Computed values

the gas-phase reaction Sn(NMe2)2(OiPr)2 → Sn(NMe2)(OiPr)2 + NMe2 was studied in r2SCAN-D4//PBE0-D3(BJ) (remark: not checked against measurements), where its DH_298 (bond dissociation enthalpy) equals 190.5 kJ/mol.
the gas-phase reaction GeH2(NH3) → GeH2 + NH3 was studied in CCSD(T)//PBE0-D3(BJ) (remark: not checked against measurements), where its DH_298 (bond dissociation enthalpy) equals 88.4 kJ/mol.
the gas-phase reaction AlEt3(NMe3) → AlEt3 + NMe3 was studied in CCSD(T)//PBE0-D3(BJ), where its DH_298 (bond dissociation enthalpy) equals 119.5 kJ/mol.
Within ωB97M(2)//PBE0-D3(BJ), the gas-phase reaction Sb(iBu)3 → Sb(iBu)2 + iBu is found to have a DH_298 (bond dissociation enthalpy) of 246.7 kJ/mol.
the gas-phase reaction NbCl5(NH2Me) → NbCl5 + MeNH2 was studied in ωB97M-V//PBE0-D3(BJ) (remark: not checked against measurements), where its DH_298 (bond dissociation enthalpy) equals 120.9 kJ/mol, its ΔG_rxn at 298 K and 1 bar equals 74 kJ/mol, its ΔG_rxn at 500 K and 1 bar equals 42 kJ/mol and its ΔG_rxn at 700 K and 1 bar equals 10 kJ/mol.
Within CCSD(T)//PBE0-D3(BJ), the gas-phase reaction SiCl3(NHtBu) → SiCl3 + NHtBu (remark: not checked against measurements) is found to have a DH_298 (bond dissociation enthalpy) of 439.2 kJ/mol.
Within r2SCAN-D4//PBE0-D3(BJ), the gas-phase reaction In(NEt2)3 → In(NEt2)2 + NEt2 (remark: not checked against measurements) is found to have a DH_298 (bond dissociation enthalpy) of 188.7 kJ/mol.
the gas-phase reaction YCl2(OEt) → YCl2 + OEt was studied in ωB97M-V//PBE0-D3(BJ) (remark: not checked against measurements), where its DH_298 (bond dissociation enthalpy) equals 490.2 kJ/mol, its ΔG_rxn at 298 K and 1 bar equals 440 kJ/mol, its ΔG_rxn at 500 K and 1 bar equals 404 kJ/mol and its ΔG_rxn at 700 K and 1 bar equals 367 kJ/mol.
Within r2SCAN-D4//PBE0-D3(BJ), the gas-phase reaction Si(CH2Ph)(OMe)3 → Si(OMe)3 + CH2Ph is found to have a DH_298 (bond dissociation enthalpy) of 317.1 kJ/mol.
the gas-phase reaction WOCl4(NHMe2) → WOCl4 + HNMe2 was studied in ωB97M-V//PBE0-D3(BJ) (remark: this method missed its lab check), where its DH_298 (bond dissociation enthalpy) equals 103.9 kJ/mol, its ΔG_rxn at 298 K and 1 bar equals 52 kJ/mol, its ΔG_rxn at 500 K and 1 bar equals 17 kJ/mol and its ΔG_rxn at 700 K and 1 bar equals -17 kJ/mol.
the gas-phase reaction CoCp2 → CoCp + Cp was studied in ωB97M-V//PBE0-D3(BJ) (remark: not checked against measurements; unsure, as CCSD(T) disagrees; a ground state's spin is unsure), where its DH_298 (bond dissociation enthalpy) equals 347.8 kJ/mol, its ΔG_rxn at 298 K and 1 bar equals 289 kJ/mol, its ΔG_rxn at 500 K and 1 bar equals 248 kJ/mol and its ΔG_rxn at 700 K and 1 bar equals 208 kJ/mol.
Within PBE0-D3(BJ), the gas-phase reaction HfEt(NMe2)3 → HfEt(NMe2)2 + NMe2 (remark: not checked against measurements) is found to have a DH_298 (bond dissociation enthalpy) of 386.4 kJ/mol and a reaction entropy change at 298 K, 1 bar of 194 J/(mol K).
Within CCSD(T)//PBE0-D3(BJ), the gas-phase reaction InMeF2 → InF2 + Me (remark: not checked against measurements) is found to have a DH_298 (bond dissociation enthalpy) of 269.3 kJ/mol.
Within ωB97M(2)//PBE0-D3(BJ), the gas-phase reaction Hf(NMe2)3(NC4H8) → Hf(NMe2)3 + NC4H8 (NC4H8: pyrrolidino) (remark: not checked against measurements) is found to have a DH_298 (bond dissociation enthalpy) of 395.0 kJ/mol.
the gas-phase reaction GaCl2(OSiH3) → GaCl(OSiH3) + Cl was studied in r2SCAN-D4//PBE0-D3(BJ) (remark: not checked against measurements), where its DH_298 (bond dissociation enthalpy) equals 401.3 kJ/mol.
the gas-phase reaction HfCl(OH)3 → HfCl(OH)2 + OH was studied in ωB97M(2)//PBE0-D3(BJ) (remark: not checked against measurements), where its DH_298 (bond dissociation enthalpy) equals 543.5 kJ/mol.
the gas-phase reaction PdCl2(tmeda) → PdCl(tmeda) + Cl (tmeda: tetramethylethylenediamine) was studied in ωB97M(2)//PBE0-D3(BJ) (remark: not checked against measurements), where its DH_298 (bond dissociation enthalpy) equals 338.9 kJ/mol.
Within PBE0-D3(BJ), the gas-phase reaction MoO2Cl2(CO) → MoO2Cl2 + CO (remark: this method missed its lab check; a ligand is only loosely held) is found to have a DH_298 (bond dissociation enthalpy) of 7.3 kJ/mol and a reaction entropy change at 298 K, 1 bar of 113 J/(mol K).
Within PBE0-D3(BJ), the gas-phase reaction GeCl4(py) → GeCl4 + pyridine (py: pyridine) (remark: not checked against measurements) is found to have a DH_298 (bond dissociation enthalpy) of 15.3 kJ/mol and a reaction entropy change at 298 K, 1 bar of 151 J/(mol K).
the gas-phase reaction Ir(acac)(C4H6) → Ir(acac) + butadiene (C4H6: butadiene, acac: acetylacetonato) was studied in ωB97M-V//PBE0-D3(BJ) (remark: not checked against measurements), where its DH_298 (bond dissociation enthalpy) equals 399.7 kJ/mol, its ΔG_rxn at 298 K and 1 bar equals 342 kJ/mol, its ΔG_rxn at 500 K and 1 bar equals 301 kJ/mol and its ΔG_rxn at 700 K and 1 bar equals 261 kJ/mol.
Within ωB97M-V//PBE0-D3(BJ), the gas-phase reaction PH2(OH) → PH2 + OH (remark: not checked against measurements) is found to have a DH_298 (bond dissociation enthalpy) of 375.9 kJ/mol, a ΔG_rxn at 298 K and 1 bar of 333 kJ/mol, a ΔG_rxn at 500 K and 1 bar of 303 kJ/mol and a ΔG_rxn at 700 K and 1 bar of 273 kJ/mol.
the gas-phase reaction GaCl3(C2H4) → GaCl3 + C2H4 was studied in PBE0-D3(BJ) (remark: this method missed its lab check), where its DH_298 (bond dissociation enthalpy) equals 46.4 kJ/mol and its reaction entropy change at 298 K, 1 bar equals 130 J/(mol K).
Within ωB97M(2)//PBE0-D3(BJ), the gas-phase reaction Ir(allyl)(C2H4)2 → Ir(allyl)(C2H4) + C2H4 (remark: not checked against measurements) is found to have a DH_298 (bond dissociation enthalpy) of 167.3 kJ/mol.
Within ωB97M-V//PBE0-D3(BJ), the gas-phase reaction RuCpMe(CO)2 → RuCp(CO)2 + Me (remark: not checked against measurements) is found to have a DH_298 (bond dissociation enthalpy) of 231.5 kJ/mol, a ΔG_rxn at 298 K and 1 bar of 182 kJ/mol, a ΔG_rxn at 500 K and 1 bar of 148 kJ/mol and a ΔG_rxn at 700 K and 1 bar of 115 kJ/mol.